{"formula": "ZnTiF6", "sg": "Fm-3m", "case": "+3% biaxial strain in the (001) plane", "xc": "HSE06", "calculated lowest direct band-gap energy E_dir [eV]": 6.670}
{"formula": "Mo₂N", "sg": "No. 162", "case": "in the V₂N lattice", "xc": "r2SCAN", "density of states N(E) averaged over approximately EF ± 0.2 eV [states/eV per atom]": 0.545}
{"formula": "S₂V", "sg": "No. 166", "case": "in the NbS₂ lattice", "xc": "r2SCAN+rVV10", "lowest zone-center optical phonon frequency (negative if imaginary) [cm-1]": -59.76}
{"formula": "PbTa₂", "sg": "No. 139", "case": "ε_biax = -3.6% in the (110) plane", "xc": "MACE-MPA-0 (machine-learned potential)", "volume per atom [Å3/atom]": 18.7}